First-principles data

1. BaCaO6RuSr in F-43m: hybrid DFT (HSE06) (remark: not the ground state) formation energy -2.12 eV atom⁻¹